DFT results

Task: estimate the HSE06 hybrid DFT result for KPt₄O₈ [C2/m, No. 12].
Answer: net magnetic moment μ 0.00 μB/atom

Q: What does r2SCAN meta-GGA give for Ge₅Te₆ [P3̄1c, No. 163]?
A: The net magnetic moment μ is 0.00 μB/atom.

Task: estimate the r²SCAN+rVV10 result for ordered RhIn₀.₇₅Ga₀.₂₅ [P4/mmm, No. 123].
Answer: net magnetic moment μ 0.00 μB/atom

Q: What does r²SCAN+rVV10 give for Mg₂Ga₂Se₂S₃ [P3̄m1, No. 164]?
A: The net magnetic moment μ is 0.00 μB/atom.

Q: What does r2SCAN meta-GGA give for GaAl₂C [P6₃/mmc, No. 194]?
A: The net magnetic moment μ is 0.00 μB/atom.

Q: What does r2SCAN meta-GGA give for La₂Au₃Al₄Ge [P4mm, No. 99]?
A: The net magnetic moment μ is 0.00 μB/atom.

Q: What does r²SCAN+U give for BaCo2(AsO4)2 [R-3] (remark: the magnetic order is undecided)?
A: The net magnetic moment μ is 0.46 μB/atom.

Task: estimate the r2SCAN meta-GGA result for Sr₄GaSn₃ [Pmm2, No. 25].
Answer: net magnetic moment μ 0.00 μB/atom

Task: estimate the HSE06+D3 result for Tl₄ThSe₄ [C2/m, No. 12].
Answer: net magnetic moment μ 0.00 μB/atom

Task: estimate the r2SCAN meta-GGA result for NbRu6Al5 [Immm].
Answer: net magnetic moment μ 0.00 μB/atom

Task: estimate the r2SCAN meta-GGA result for Mn₂Pd₅Cu [I4/mmm, No. 139].
Answer: net magnetic moment μ 1.16 μB/atom

Task: estimate the r2SCAN meta-GGA result for Na4GaAl2Ge3O12Br [Cc].
Answer: net magnetic moment μ 0.00 μB/atom

Q: What does r2SCAN meta-GGA give for Bi₃In₅O₁₂ [Ia3̄d, No. 230]?
A: The net magnetic moment μ is 0.00 μB/atom.

Q: What does r²SCAN+rVV10 give for TiGeSb [P4/nmm, No. 129]?
A: The net magnetic moment μ is 0.00 μB/atom.

Task: estimate the r²SCAN+rVV10 result for Ti₂NbZn [Fm3̄m, No. 225] (remark: the magnetic order is undecided).
Answer: net magnetic moment μ 0.00 μB/atom

Q: What does vdW-DF-cx give for ZrSe₃ [P2₁/m, No. 11]?
A: The net magnetic moment μ is 0.00 μB/atom.